C11H11ClN2O2S (P-1)
functional: r²SCAN+rVV10
gap slope with pressure: -134 meV/GPa
calculated gap slope with log volume: 1.51 eV
calculated least direct gap slope with log volume: 1.35 eV
hydrostatic bulk modulus: 11.2 GPa

Mn2IrBr8 (C2/m)
functional: HSE06
sizes of the largest moments within atomic spheres (Mn): 4.48 μB
sizes of the largest moments within atomic spheres (Ir): 0.50 μB

MgGa2H2F6 (P-3m1)
functional: r²SCAN+rVV10
electron mass (in the ab plane): 0.79 m_e
electron mass (along c): 0.59 m_e

GeTa2Te4 (P21/c)
functional: r²SCAN+rVV10
volume: 26.4 Å³/atom